First-principles data

| crystal | system | method | remark | result |
|---|---|---|---|---|
| the aqueous cleavage of the Si-Si bond of SiH2(OH)-Si(SiH3)(GeH3)2 (a cluster model of SiGe) by HF2⁻ | 3 further explicit waters, etchant at 1 mol/L, associative path | ωB97M-V/C-PCM//B3LYP-D4 | this method missed its lab check | ΔG of the reactant complex vs. separated reactants (25 °C) 26.4 kJ/mol; ΔG‡(TS1) relative to separated reactants (Si–F formation + 2 H transfers, 25 °C) 55.9 kJ/mol; Gibbs free energy of the first intermediate (adduct) relative to the separated reactants at 25 °C 26.5 kJ/mol; Gibbs energy change from the separated reactants to transition state 2 (Si–Si bond scission) at 25 °C 35.0 kJ/mol; ΔG(separated reactants → Int2) at 25 °C, with the bond cleaved and a new substituent on the central atom 14.6 kJ/mol; ΔG(TS3, H transfer) vs. separated reactants at 25 °C 30.9 kJ/mol |
| [Ga(H2O)6]³⁺(aq) + C5H7O2⁻(aq) ⇌ [Ga(C5H7O2)(H2O)4]²⁺(aq) + 2 H2O | ligand, in any protonation state: acetylacetonate | r2SCAN-D4/SMD//B3LYP-D4 with no outer waters | the same calculation in ωB97M-V/SMD missed its lab check; the method's mean absolute error on like measurements is 8.8 log units | log10 of the stability constant at 25 °C 24.1 |